Calculated properties

TiNbBi (P4/nmm) was studied in PET-OMat-S (machine-learned potential), where its C44 equals 64.54 GPa, its polycrystalline Poisson's ratio ν (Hill average) equals 0.277, its longitudinal sound speed in the polycrystalline material equals 4.502 km/s, its transverse wave speed cT in a polycrystalline solid equals 2.502 km/s and its ΘD (elastic) equals 305.1 K.
Within SevenNet-0 (machine-learned potential), La3CuPbS7 (P63) is found to have a C44 of 20.19 GPa, a polycrystalline Poisson's ratio ν (Hill average) of 0.328, a longitudinal sound speed in the polycrystalline material of 3.498 km/s, a transverse wave speed cT in a polycrystalline solid of 1.771 km/s and a ΘD (elastic) of 203.9 K.
MoPd3Si5 (P3m1) was studied in PET-OMat-S (machine-learned potential), where its C44 equals 30.89 GPa, its polycrystalline Poisson's ratio ν (Hill average) equals 0.421, its longitudinal sound speed in the polycrystalline material equals 5.014 km/s, its transverse wave speed cT in a polycrystalline solid equals 1.849 km/s and its ΘD (elastic) equals 246.1 K.
RbInBiH (P3m1) was studied in SG4, where its C44 equals 11.51 GPa, its polycrystalline Poisson's ratio ν (Hill average) equals 0.258, its longitudinal sound speed in the polycrystalline material equals 2.453 km/s, its transverse wave speed cT in a polycrystalline solid equals 1.401 km/s and its ΘD (elastic) equals 148.7 K.
Zr4GeC2Se (P-6m2) was studied in MACE-MPA-0 (machine-learned potential), where its C44 equals 95.81 GPa, its polycrystalline Poisson's ratio ν (Hill average) equals 0.263, its longitudinal sound speed in the polycrystalline material equals 6.207 km/s, its transverse wave speed cT in a polycrystalline solid equals 3.520 km/s and its ΘD (elastic) equals 456.9 K.
Within PET-OMat-S (machine-learned potential), In2Ga3Al3N8 (P3m1) is found to have a C44 of 78.98 GPa, a polycrystalline Poisson's ratio ν (Hill average) of 0.256, an estimated Vickers hardness (empirical correlation) of 13.99 GPa, a longitudinal sound speed in the polycrystalline material of 7.295 km/s, a transverse wave speed cT in a polycrystalline solid of 4.176 km/s and a ΘD (elastic) of 597.7 K.
MgSc2Fe (P4/mmm) was studied in HSE06 (remark: doubtful: differences from other cells or methods may come from unequal k-meshes, smearings or other settings), where its C44 equals 73.49 GPa.
DyInSe2 (R-3m) was studied in MACE-MPA-0 (machine-learned potential), where its C44 equals 20.07 GPa, its polycrystalline Poisson's ratio ν (Hill average) equals 0.226, its longitudinal sound speed in the polycrystalline material equals 3.138 km/s, its transverse wave speed cT in a polycrystalline solid equals 1.867 km/s and its ΘD (elastic) equals 199.7 K.
TaPdNi2 (P4/mmm) was studied in PET-OMat-S (machine-learned potential), where its C44 equals 96.19 GPa, its polycrystalline Poisson's ratio ν (Hill average) equals 0.395, its longitudinal sound speed in the polycrystalline material equals 4.569 km/s, its transverse wave speed cT in a polycrystalline solid equals 1.904 km/s and its ΘD (elastic) equals 269.1 K.
Within EAM (force field), Ag4Cu3Al (I4/mmm) is found to have a C44 of 57.15 GPa, a polycrystalline Poisson's ratio ν (Hill average) of 0.356, a longitudinal sound speed in the polycrystalline material of 4.382 km/s, a transverse wave speed cT in a polycrystalline solid of 2.070 km/s and a ΘD (elastic) of 279.0 K.
Within PET-OMAD-S (machine-learned potential), Pd3Sb2Sn3 (R-3m) is found to have a C44 of 41.90 GPa, a polycrystalline Poisson's ratio ν (Hill average) of 0.415, a longitudinal sound speed in the polycrystalline material of 3.369 km/s, a transverse wave speed cT in a polycrystalline solid of 1.282 km/s and a ΘD (elastic) of 156.6 K.
Hf3ZrN2Te2 (P3m1) was studied in MACE-MPA-0 (machine-learned potential), where its C44 equals 95.63 GPa, its polycrystalline Poisson's ratio ν (Hill average) equals 0.300, its longitudinal sound speed in the polycrystalline material equals 4.896 km/s, its transverse wave speed cT in a polycrystalline solid equals 2.615 km/s and its ΘD (elastic) equals 335.7 K.
MgCdHg2Te4 (R3m) was studied in PBEsol, where its C44 equals 11.26 GPa, its polycrystalline Poisson's ratio ν (Hill average) equals 0.352, its longitudinal sound speed in the polycrystalline material equals 3.010 km/s, its transverse wave speed cT in a polycrystalline solid equals 1.437 km/s and its ΘD (elastic) equals 148.2 K.
Within PET-OMAD-S (machine-learned potential), Be3CdMg3S7 (R3m) is found to have a C44 of 16.89 GPa, a polycrystalline Poisson's ratio ν (Hill average) of 0.338, a longitudinal sound speed in the polycrystalline material of 6.044 km/s, a transverse wave speed cT in a polycrystalline solid of 2.993 km/s and a ΘD (elastic) of 374.5 K.
Within PET-OMat-S (machine-learned potential), MgCrRh2 (P4/mmm) is found to have a C44 of 95.99 GPa, a polycrystalline Poisson's ratio ν (Hill average) of 0.317, a longitudinal sound speed in the polycrystalline material of 5.075 km/s, a transverse wave speed cT in a polycrystalline solid of 2.625 km/s and a ΘD (elastic) of 359.9 K.
TiZnAl (P63/mmc) was studied in PET-OMat-S (machine-learned potential), where its C44 equals 88.27 GPa, its polycrystalline Poisson's ratio ν (Hill average) equals 0.199, its longitudinal sound speed in the polycrystalline material equals 6.500 km/s, its transverse wave speed cT in a polycrystalline solid equals 3.986 km/s and its ΘD (elastic) equals 523.8 K.
Within SevenNet-l3i5 (machine-learned potential), Ta5WMn4 (P4/mmm) is found to have a C44 of 32.77 GPa, a polycrystalline Poisson's ratio ν (Hill average) of 0.433, a longitudinal sound speed in the polycrystalline material of 4.623 km/s, a transverse wave speed cT in a polycrystalline solid of 1.587 km/s and a ΘD (elastic) of 217.2 K.
CdSe (R3m) was studied in PET-MAD-S 1.6 (machine-learned potential), where its C44 equals 13.43 GPa, its polycrystalline Poisson's ratio ν (Hill average) equals 0.351, its longitudinal sound speed in the polycrystalline material equals 3.550 km/s, its transverse wave speed cT in a polycrystalline solid equals 1.700 km/s and its ΘD (elastic) equals 185.5 K. Experimentally, CdSe (P63mc) has a Poisson's ratio of 0.37, a longitudinal speed of sound of 3.63 km/s, a transverse speed of sound of 1.54 km/s (single crystal, 300 K, piezoelectrically active shear mode) and a Debye temperature of 181 K.
Within MACE-MPA-0 (machine-learned potential), CeNiSi (I41md) is found to have a C44 of 17.29 GPa, a polycrystalline Poisson's ratio ν (Hill average) of 0.389, a longitudinal sound speed in the polycrystalline material of 4.435 km/s, a transverse wave speed cT in a polycrystalline solid of 1.891 km/s and a ΘD (elastic) of 238.3 K.
Within SevenNet-l3i5 (machine-learned potential), Cu2InGaO4 (R-3m) is found to have a C44 of 26.45 GPa, a polycrystalline Poisson's ratio ν (Hill average) of 0.362, a longitudinal sound speed in the polycrystalline material of 5.689 km/s, a transverse wave speed cT in a polycrystalline solid of 2.647 km/s and a ΘD (elastic) of 379.8 K.
BiPTe3 (R3m) was studied in PET-OMAD-S+D3(BJ) (machine-learned potential), where its C44 equals 42.64 GPa and its polycrystalline Poisson's ratio ν (Hill average) equals 0.324.
Nb5Ni (P4/mmm) was studied in PET-OMat-S (machine-learned potential), where its C44 equals 17.10 GPa, its polycrystalline Poisson's ratio ν (Hill average) equals 0.438, its longitudinal sound speed in the polycrystalline material equals 4.927 km/s, its transverse wave speed cT in a polycrystalline solid equals 1.632 km/s and its ΘD (elastic) equals 214.6 K.
Within HSE06, HfNiAgAl (F-43m) is found to have a C44 of 73.33 GPa and a polycrystalline Poisson's ratio ν (Hill average) of 0.381.
RbKHfCl6 (I-4) was studied in PET-OMAD-S+D3(BJ) (machine-learned potential), where its C44 equals 8.19 GPa, its polycrystalline Poisson's ratio ν (Hill average) equals 0.326, its longitudinal sound speed in the polycrystalline material equals 2.776 km/s, its transverse wave speed cT in a polycrystalline solid equals 1.410 km/s and its ΘD (elastic) equals 158.9 K.